Simulation summary

HSE06 hybrid DFT predicts that interstitial hydrogen next to tungsten replacing hafnium ($\mathrm{H_{i}}$–$\mathrm{W_{Hf}}$) in monoclinic hafnium oxide [P2$_1$/c] has a total spin moment for q = +3 of 0 Bohr magnetons, a total spin moment for q = +2 of 1 Bohr magnetons, a total spin moment for q = +1 of 2 Bohr magnetons, a total spin moment for q = 0 of 1 Bohr magnetons and a total spin moment for q = -1 of 2 Bohr magnetons.
PBE0 gives antisite silicon on the nitrogen sublattice next to magnesium replacing silicon ($\mathrm{Si_{N}}$–$\mathrm{Mg_{Si}}$) in β-silicon nitride a binding energy (> 0 is attractive) for ($\mathrm{Mg_{Si}}$–$\mathrm{Si_{N}}$)$^{•}$ formed from $\mathrm{Mg_{Si}}^{×}$ + $\mathrm{Si_{N}}^{•}$ of 5.30 eV, a binding energy (> 0 is attractive) for ($\mathrm{Mg_{Si}}$–$\mathrm{Si_{N}}$)$^{×}$ formed from $\mathrm{Mg_{Si}}$′ + $\mathrm{Si_{N}}^{•}$ of 2.80 eV, a binding energy (> 0 is attractive) for ($\mathrm{Mg_{Si}}$–$\mathrm{Si_{N}}$)′ formed from $\mathrm{Mg_{Si}}$′′ + $\mathrm{Si_{N}}^{•}$ of 0.59 eV, a binding energy (> 0 is attractive) for ($\mathrm{Mg_{Si}}$–$\mathrm{Si_{N}}$)′′ formed from $\mathrm{Mg_{Si}}$′′ + $\mathrm{Si_{N}}^{×}$ of 0.30 eV and a binding energy (> 0 is attractive) for ($\mathrm{Mg_{Si}}$–$\mathrm{Si_{N}}$)′′′ formed from $\mathrm{Mg_{Si}}$′′ + $\mathrm{Si_{N}}$′ of -1.15 eV.
HSE06 hybrid DFT gives Al on Zr's site in Ca2ZrTiSi2O10 [P-1] a (+/0) CTL above the VBM of 1.27 eV, a (+/0) CTL below the CBM of 3.75 eV, a (0/-) CTL above the VBM of 1.36 eV and a (0/-) CTL below the CBM of 3.65 eV.
r2SCAN with HSE06 band edges gives a barium self-interstitial ($\mathrm{Ba_{i}}$) in barium strontium oxide BaSr$_2$O$_3$ [P-3m1] (remark: further charges may be stable) a number of unpaired electrons (q = +2) of 0.00 and a number of unpaired electrons (q = 0) of 2.
r2SCAN meta-GGA predicts that intermetallic Ca$_5$Pd$_2$Au(110) surface [I4/mcm] (Ca$_4$Pd$_2$-terminated, with Pd beneath) has a vacuum work function of 2.9 eV.
r2SCAN meta-GGA gives the (100) surface of Cu2InAlSeS3 [P1] (ending in Cu over S and Cu, from the bulk band edges) an electron affinity (EA) of 4.2 eV.
r2SCAN meta-GGA gives the (110) surface plane of molybdenum boride Mo$_3$B$_2$ [P4/mbm] (terminated by a half-occupied layer of B, with Mo beneath and, on the other side, terminated by a half-occupied layer of B, with Mo$_2$B$_2$ beneath) a surface energy averaged over both terminations of 3.17 J/m^2 and a mean tensile surface stress averaged over in-plane directions of 3.8 N/m.
r2SCAN meta-GGA gives the (010) surface of Rh6GaAl5 [Cmmm] (ending in Rh2GaAl over Rh2Al2) a vacuum work function of 4.9 eV.